First-principles data

Within r²SCAN, La2NiC4 (Ibam) is found to have a field gradient Vzz (La) of -2.81 ×10²¹ V/m², a field gradient's asymmetry (La) of 0.74, a quadrupole coupling size (La) of 14.0 MHz, a highest NQR line (La) of 2.82 MHz, a field gradient Vzz (Ni) of -0.87 ×10²¹ V/m² and a field gradient's asymmetry (Ni) of 0.62.
Mn2Co2NiIrAl2 (#115) was studied in r²SCAN (remark: metallic, and in good metals electrons carry most of the heat), where its bulk over shear modulus equals 1.75, its longitudinal sound speed equals 6.11 km/s, its transverse sound speed equals 3.48 km/s, its mean sound speed equals 3.87 km/s, its Debye temperature equals 499 K and its minimum lattice thermal conductivity equals 1.4 W/(m K).
Within r²SCAN, TaAl2 (#62) is found to have an absorption of a small sphere in water (400 to 700 nm) of 12 μm²/μm³ and an absorption of a small sphere in water (700 to 1350 nm) of 4.8 μm²/μm³.
LaSc4Ga5 (#123) was studied in r²SCAN, where its width of hyperbolic range equals 0.05 eV and its mean interband ε2 from 800 to 2500 nm equals 42.
Within r²SCAN, Y8CuGe5 (#82) is found to have a nearest neighbours (Y–Cu) of 2.85 Å and a nearest neighbours (Y–Ge) of 2.87 Å.
Within r²SCAN, Zr5SiSb3 (P63/mcm) is found to have a volume of 21 Å³/atom.
FeCo6Ge (#187) was studied in r²SCAN, where its log moment slope with log volume equals 0.69 and its hydrostatic bulk modulus equals 194 GPa.
La2AgZn4Ga3 (#115) was studied in r²SCAN, where its formation energy equals -0.5 eV/atom.
Tl2CuCrS4 (#70) was studied in r²SCAN, where its formation energy equals -0.5 eV/atom.
Within r2SCAN+rVV10, CuSn2Sb3 (Cc) is found to have an elastic constant (C11) of 89.3 GPa, an elastic constant (C12) of 34.6 GPa, an elastic constant (C13) of 30.9 GPa, an elastic constant (C22) of 89.1 GPa, an elastic constant (C23) of 31.5 GPa and an elastic constant (C33) of 93.9 GPa.
beta-K2SO4-type Cs2ZnCl4 was studied in r2SCAN+rVV10, where its electron effective mass equals 0.44 m_e.
Ag2SbTe3 (Immm) was studied in r2SCAN+rVV10, where its shear modulus equals 23.2 GPa, its Young's modulus equals 61.9 GPa, its Poisson ratio equals 0.33, its density equals 7.55 g/cm³, its hydrostatic bulk modulus equals 62.1 GPa and its universal anisotropy index equals 0.94.